Calculated properties

Formula  Space group  System  Functional  Result
ordered Ge₀.₂₅Si₀.₇₅O₂  C2/m  biaxially strained by -1% in the (100) plane  rigid-ion Morse (force field)  strain-induced change in total energy 3.286 meV/atom; direction-averaged in-plane stress σ_ip (positive for tension) -6.165 GPa
intermetallic MnFeCoNi  Pmm2  biaxially strained by +0.8% in the (001) plane  MEAM (force field)  strain-induced change in total energy 1.304 meV/atom; direction-averaged in-plane stress σ_ip (positive for tension) 2.255 GPa
hexagonal diamond (C)  -  biaxially strained by +2% in the (0001) plane  MACE-MPA-0 (machine-learned potential)  strain-induced change in total energy 17.60 meV/atom; direction-averaged in-plane stress σ_ip (positive for tension) 23.76 GPa
ordered In₀.₅Ga₀.₅P₀.₅As₀.₅  P3m1  -1% axial strain in the [0001] direction  PBEsol  strain-induced change in total energy 1.018 meV/atom; uniaxial tensile stress (negative in compression) -1.317 GPa
InAlGa₂N₃P  Pm  biaxially strained by -1% in the (001) plane  SevenNet-0 (machine-learned potential)  strain-induced change in total energy 1.517 meV/atom; direction-averaged in-plane stress σ_ip (positive for tension) -1.671 GPa
β-NaFeO2-type MgSiN₂  -  +2.4% axial strain in the [010] direction  r²SCAN  strain-induced change in total energy 4.240 meV/atom; uniaxial tensile stress (negative in compression) 5.290 GPa
CsNaF2  R-3m  +1% biaxial strain in the (0001) plane  revPBE  strain-induced change in total energy 0.539 meV/atom; direction-averaged in-plane stress σ_ip (positive for tension) 0.390 GPa
Ti3CN2  P-3m1  +0.5% biaxial strain in the (0001) plane  CHGNet 0.3.0 (machine-learned potential)  strain-induced change in total energy 0.546 meV/atom; direction-averaged in-plane stress σ_ip (positive for tension) 1.794 GPa
lithium silver tantalum oxide LiAgTa₂O₆  R3  biaxially strained by -1% in the (0001) plane  PBEsol  strain-induced change in total energy 1.860 meV/atom; direction-averaged in-plane stress σ_ip (positive for tension) -2.328 GPa
Si₇C  P4̄3m  biaxially strained by -1.6% in the (111) plane  Tersoff (force field)  strain-induced change in total energy 6.858 meV/atom; direction-averaged in-plane stress σ_ip (positive for tension) -4.102 GPa
α-Bi2SeO5  Aem2  -4.5% biaxial strain in the (100) plane, other dimensions held  r2SCAN+D3(BJ)  strain-induced change in total energy 32.26 meV/atom; direction-averaged in-plane stress σ_ip (positive for tension) -7.405 GPa
zinc-blende ZnSe  F-43m  +2% biaxial strain in the (111) plane, other dimensions held  WC  strain-induced change in total energy 6.538 meV/atom
bismuth iridium niobium sulfide BiIr₂NbS₈  Pmn2₁  biaxially strained by -1% in the (001) plane  r2SCAN+D3(BJ)  strain-induced change in total energy 2.656 meV/atom; direction-averaged in-plane stress σ_ip (positive for tension) -2.099 GPa
palmierite-type Sr₃V₂O₈  -  +1.2% axial strain in the [0001] direction  PBEsol  strain-induced change in total energy 0.914 meV/atom; uniaxial tensile stress (negative in compression) 1.867 GPa
trigonal Te  -  uniaxially strained by +3.6% along [0001], zero transverse strain  r²SCAN  strain-induced change in total energy 8.571 meV/atom; uniaxial tensile stress (negative in compression) 2.103 GPa
In₃P₂As  C222  +0.5% axial strain in the [010] direction  PBE  strain-induced change in total energy 0.114 meV/atom; uniaxial tensile stress (negative in compression) 0.263 GPa
willemite-II Si₃N₄  -  -3% axial strain in the [001] direction  non-SCC DFTB (tight binding)  strain-induced change in total energy 7.622 meV/atom; uniaxial tensile stress (negative in compression) -8.360 GPa
barium hafnium titanium oxide Ba₃HfTi₂O₉  P4/mmm  +2.25% shear, axes [100] and [001]  PBEsol  strain-induced change in total energy 2.376 meV/atom; shear stress σ_s 2.565 GPa
intermetallic ScHfMo₂Ga₂  Amm2  -1.5% axial strain in the [010] direction  PET-OMAD-S (machine-learned potential)  strain-induced change in total energy 2.154 meV/atom; uniaxial tensile stress (negative in compression) -2.693 GPa
NaH₂AlCO₅  Imma  +1% axial strain in the [001] direction  PET-OMat-S (machine-learned potential)  strain-induced change in total energy 0.176 meV/atom; uniaxial tensile stress (negative in compression) 0.584 GPa
zirconium tantalum niobium nitride ZrTaNbN₃  Imm2  biaxially strained by -1.2% in the (001) plane  PET-OMAD-S (machine-learned potential)  strain-induced change in total energy 4.781 meV/atom; direction-averaged in-plane stress σ_ip (positive for tension) -5.959 GPa
ordered Zr₀.₅Ti₀.₅Ge  Pmma  +3% shear, axes [010] and [001]  PET-OMat-S (machine-learned potential)  strain-induced change in total energy 0.763 meV/atom; shear stress σ_s 0.453 GPa
titanium cobalt nickel silicide Ti₄CoNi₃Si₄  Pm  (001)-plane biaxial strain: +2%, cell clamped out of plane  MACE-MPA-0 (machine-learned potential)  strain-induced change in total energy 11.74 meV/atom; direction-averaged in-plane stress σ_ip (positive for tension) 6.799 GPa
ordered ZnSn₀.₅Ge₀.₅O₃  R3  biaxially strained by +1.5% in the (0001) plane  rigid-ion Morse (force field)  strain-induced change in total energy 5.880 meV/atom; direction-averaged in-plane stress σ_ip (positive for tension) 5.904 GPa